Calculated properties

Q: What does PBEsol ΔSCF on r2SCAN+rVV10 geometries give for a Si atom (in SiH3; bonded to 3 H, and to 2 La of the surface) of reacted Si2H6 (split into SiH3 (on O) and SiH3 (on La)) on bare hexagonal La2O3(0001) (coverage 0.83 per nm²) (remark: its lab check passed, but had no case like this; other products may be lower; a little less sure, as it converged slowly)?
A: The Si 2p3/2 core ionization energy (relative to the vacuum level of the surface with no adsorbate, calibrated using one experimental peak) is 103.83 eV.

Q: What does r2SCAN ΔSCF on r2SCAN+rVV10 geometries give for a Si atom (in C2H6ClSi; bonded to 2 C and Cl, and to O of the surface) of reacted SiMe2Cl2 (split into C2H6ClSi (on Hf and O) and Cl (on Hf)) on bare m-HfO2(-111) surface (adsorbed at an areal density of 0.76/nm²) (remark: its lab check passed, but had no case like this; other products may be lower)?
A: The Si 2p3/2 core ionization energy (relative to the vacuum level of the surface with no adsorbate, calibrated using one experimental peak) is 107.22 eV.

Q: What does PBEsol ΔSCF on r2SCAN+rVV10 geometries give for a Si atom (in a molecule with no bond to the surface; bonded to N and 3 C) of intact adsorbed trimethyl(pyrrolidino)silane on hydroxyl-covered (0001) face of alpha-Al2O3 bearing 15.3 bridged OH groups per square nanometre (adsorbed at an areal density of 0.73/nm²) (remark: its lab check passed, but had no case like this)?
A: The Si 2p3/2 core ionization energy (relative to the vacuum level of the surface with no adsorbate, calibrated using one experimental peak) is 105.06 eV.

Q: What does r2SCAN ΔSCF on r2SCAN+rVV10 geometries give for a surface Si atom (bonded to 3 N; 0.2 Å below the adsorbate-free surface's top heavy atom; Si-N 1.64 to 1.68 Å) beside reacted SiCl4 (split into Cl2Si (on N) and 2 × Cl (on Si)) on bare (10-10) β-Si3N4 (adsorbed at an areal density of 0.76/nm²) (remark: its lab check passed, but had no case like this; other products may be lower)?
A: The Si 2p3/2 core ionization energy (relative to the vacuum level of the surface with no adsorbate, calibrated using one experimental peak) is 108.06 eV, the Si 2p3/2 BE shift from the substrate signal is 0.67 eV, the Si 2p3/2 initial-state shift vs. the substrate line is 0.69 eV and the final-state term of ΔEB(Si 2p3/2) relative to the substrate peak is -0.02 eV.

Task: estimate the r2SCAN ΔSCF on r2SCAN+rVV10 geometries result for a Si atom (in H7NSi3; bonded to 2 H and N, and to N of the surface; one of 2 alike) of reacted trisilylamine (split into H7NSi3 (on N) and 2 × H (on Ga)) on clean GaN(10-10) slab (adsorbed at an areal density of 1.01/nm²) (remark: its lab check passed, but had no case like this; other products may be lower).
Answer: Si 2p3/2 core ionization energy (relative to the vacuum level of the surface with no adsorbate, calibrated using one experimental peak) 106.56 eV

Task: estimate the HSE06 ΔSCF on r2SCAN+rVV10 geometries result for a surface Si atom (bonded to 3 Si, and to O of the adsorbate; 0.3 Å below the adsorbate-free surface's top heavy atom; one of 2 alike) beside reacted RuO4 (inserted into a surface Si-Si bond) on clean Si(100)-p(2×2) surface with asymmetric dimers (adsorbed at an areal density of 0.85/nm²) (remark: its lab check passed, but had no case like this; other products may be lower).
Answer: Si 2p3/2 core ionization energy (relative to the vacuum level of the surface with no adsorbate, calibrated using one experimental peak) 104.50 eV and Si 2p3/2 BE shift from the substrate signal 0.20 eV

Q: What does RPBE ΔSCF on r2SCAN+rVV10 geometries give for a Si atom (bonded to 3 F, and to Cu of the surface) of intact adsorbed SiF3 on Cu(111) (clean surface) (adsorbed at an areal density of 1.14/nm²) (remark: its lab check passed, but had no case like this)?
A: The EB(Si 2p3/2) (EF = 0, calibrated to one experimental line) is 101.67 eV.